Formula & Case & Theory & Remark & Binding energy (positive if bound) relative to interstitial H 4.9 Å into the amorphous Al2O3 (Fermi level at the VBM of bixbyite In2O3) [eV] & Binding energy (positive if bound) relative to interstitial H 4.9 Å into the amorphous Al2O3 (Fermi level at the CBM of bixbyite In2O3) [eV] \\
\hline
V_O–H complex near the a-Al$_2$O$_3$/bixbyite In$_2$O$_3$(001) interface & distance from interface 1 into the amorphous Al$_2$O$_3$: 1.9 Å & DFT-r2SCAN & one site in one model; includes a wider rearrangement of the stack; a lower structure may be missing; the passivant doesn't stay bonded at the defect; its depth differs with its charge; not checked against measurements & 0.97 & 0.97 \\